First-principles data

gas-phase dissociative ionization e⁻ + Cp → C5H4⁺ (SMILES [C]1C=CC=C1) + H + 2 e⁻, parent molecule: cyclopentadienyl radical by PBE0-D3(BJ)//ωB97X-D3(BJ) (remark: not checked against measurements) → thermodynamic threshold energy at 0 K 13.20 eV
gas-phase dissociative ionization e⁻ + Si(vinyl)2 → Si(vinyl)⁺ + C2H3 + 2 e⁻ by PBE0-D3(BJ)//ωB97X-D3(BJ) (remark: not checked against measurements) → thermodynamic threshold energy at 0 K 10.37 eV
gas-phase dissociative electron attachment e⁻ + SiH3(dmae) → SiH3⁻ + dmae, dmae: 2-dimethylaminoethoxo by PBE0-D3(BJ)//ωB97X-D3(BJ) (remark: not checked against measurements) → thermodynamic threshold energy at 0 K 3.07 eV
gas-phase dissociative ionization e⁻ + Ti(OiPr)2 → Ti(OiPr) + OiPr⁺ (rearranged) + 2 e⁻ by B2GP-PLYP-D3(BJ)//ωB97X-D3(BJ) (remark: not checked against measurements; a ground state's spin is unsure) → thermodynamic threshold energy at 0 K 10.81 eV
gas-phase dissociative ionization e⁻ + CH3C≡CH → CH2C≡CH⁺ + H + 2 e⁻, parent molecule: propyne by PBE0-D3(BJ)//ωB97X-D3(BJ) → thermodynamic threshold energy at 0 K 12.45 eV
gas-phase electron-impact dissociative ionization SnClBr3 + e⁻ → Cl⁺ + SnBr3 + 2e⁻ by ωB97M-V//ωB97X-D3(BJ) (remark: not checked against measurements) → thermodynamic threshold energy at 0 K 16.47 eV
gas-phase DI process e⁻ + Rh(OAc)2 → 2e⁻ + Rh(OAc)⁺ + OAc by r2SCAN-D4//ωB97X-D3(BJ) (remark: not checked against measurements) → thermodynamic threshold energy at 0 K 11.72 eV
the gas-phase dissociative ionization e⁻ + ZnEtF → ZnEt + F⁺ + 2 e⁻ by ωB97M-V//ωB97X-D3(BJ) (remark: not checked against measurements) → thermodynamic threshold energy at 0 K 22.91 eV
gas-phase dissociative ionization e⁻ + GeMe3(NHtBu) → GeMe2(NHtBu)⁺ + CH3 + 2 e⁻ by r2SCAN-D4//ωB97X-D3(BJ) (remark: not checked against measurements) → thermodynamic threshold energy at 0 K 8.73 eV
gas-phase dissociative ionization e⁻ + TiCpF3 → TiF3⁺ + Cp + 2 e⁻ by PBE0-D3(BJ)//ωB97X-D3(BJ) (remark: not checked against measurements) → thermodynamic threshold energy at 0 K 12.42 eV
the gas-phase ion-pair formation e⁻ + B(OH2) → B⁻ + H2O⁺ + e⁻ by PBE0-D3(BJ)//ωB97X-D3(BJ) (remark: not checked against measurements; the neutral has a lower form) → thermodynamic threshold energy at 0 K 12.30 eV
dissociative attachment process e + GaH2I → I + GaH2⁻ in the gas phase by PBE0-D3(BJ)//ωB97X-D3(BJ) (remark: not checked against measurements) → thermodynamic threshold energy at 0 K 2.17 eV
gas-phase electron-impact dissociative ionization SO2F2 + e⁻ → F⁺ + SO2F + 2e⁻ by ωB97M-V//ωB97X-D3(BJ) (remark: not checked against measurements) → thermodynamic threshold energy at 0 K 21.95 eV
the gas-phase ion-pair formation e⁻ + GaHCl → GaCl⁺ + H⁻ + e⁻ by B2GP-PLYP-D3(BJ)//ωB97X-D3(BJ) (remark: not checked against measurements) → thermodynamic threshold energy at 0 K 10.24 eV
the gas-phase dissociative ionization e⁻ + Mo(EtCp)(CO)2(NO) → Mo(CO)2(NO)⁺ + EtCp + 2 e⁻ by r2SCAN-D4//ωB97X-D3(BJ) (remark: not checked against measurements) → thermodynamic threshold energy at 0 K 11.69 eV
the gas-phase ion-pair formation e⁻ + SiHClI2 → SiHClI⁺ + I⁻ + e⁻ by ωB97M-V//ωB97X-D3(BJ) (remark: not checked against measurements) → thermodynamic threshold energy at 0 K 7.59 eV